DFT results

PBEsol run on Hg5 S7 Zn2 [I4̄m2] finished: lowest optical phonon at the zone centre (negative if imaginary) = 20.42 cm⁻¹, mean lattice thermal conductivity at 300 K = 1.472 W/(m K), lattice thermal conductivity across the c axis at 300 K = 1.750 W/(m K), mean lattice thermal conductivity at 300 K with a single isotope of each element = 1.487 W/(m K)